Simulation summary

diphosphorus tetrachloride (100) in P$\bar{1}$, triclinic was studied in r2SCAN+rVV10, where its specific surface energy equals 0.1 J m⁻².
Within r2SCAN, BaBS$_{3}$ (100) in P2$_{1}$/c, monoclinic is found to have a specific surface energy of 0.3 J m⁻².